AuBa2P (No. 225) (biaxial ε∥ = +0.75%, (111) plane) was studied in PBEsol+D3, where its atomic volume equals 29 Å3/atom.

TiSiC2 (No. 115) was studied in SCAN, where its calculated minimum vertical band gap equals 0.818 eV.

In2AgNaS4 (No. 82) was studied in MACE-MPA-0+D3(BJ) (machine-learned potential) (remark: without LO-TO splitting), where its highest Γ-point phonon frequency equals 320 cm-1.

wadsleyite-type Zn2SiO4 was studied in DFT (r2SCAN), where its lowest zone-center optical phonon frequency (negative if imaginary) equals 84.37 cm-1, its average high-frequency dielectric constant equals 3.616 and its isotropically averaged refractive index n(λ → ∞) equals 1.902. Measurements on it find a refractive index of 1.77 (beta (modified spinel), at 589 nm, greatest principal value).